Simulation summary

| Crystal | Space group | Theory | Result |
|---|---|---|---|
| Ba₃Lu₂O₆ | Pmmn, No. 59 | DFT-r2SCAN | calculated density 7.19 g cm⁻³; energy above the convex hull of competing phases 52 meV atom⁻¹; atomization energy per atom 6.13 eV/atom |
| cubic antiperovskite Ca₃SiO | - | DFT-r2SCAN | calculated density 2.64 g cm⁻³; energy above the convex hull of competing phases -25 meV atom⁻¹; atomization energy per atom 4.39 eV/atom |
| Ra₂CdAs₂ | Pnma, No. 62 | r2SCAN+rVV10 | calculated density 6.76 g cm⁻³; energy above the convex hull of competing phases 12 meV atom⁻¹; atomization energy per atom 3.18 eV/atom |
| Tm₅Al₂Si | Fmmm, No. 69 | DFT-r2SCAN | calculated density 8.03 g cm⁻³; energy above the convex hull of competing phases 41 meV atom⁻¹; density of states at the Fermi level 0.56 per eV per atom |
| Tl₄HgTe₂Se | Iba2, No. 45 | r2SCAN+rVV10 | calculated density 8.97 g cm⁻³; atomization energy per atom 2.54 eV/atom |
| ZrTiCo₂ | Fm3̄m, No. 225 | DFT-PBE | calculated density 7.18 g cm⁻³; energy above the convex hull of competing phases 50 meV atom⁻¹; atomization energy per atom 5.70 eV/atom; density of states at the Fermi level 0.82 per eV per atom |
| Cs₂CuFe(CN)₆ | Fm3̄m, No. 225 | r2SCAN+rVV10 | calculated density 3.35 g cm⁻³; energy above the convex hull of competing phases 126 meV atom⁻¹; atomization energy per atom 5.44 eV/atom; density of states at the Fermi level 0.61 per eV per atom |
| Zr2HgGe2Te2 | I4/mmm | DFT-r2SCAN | calculated density 7.33 g cm⁻³; energy above the convex hull of competing phases 14 meV atom⁻¹; atomization energy per atom 4.20 eV/atom; density of states at the Fermi level 0.22 per eV per atom |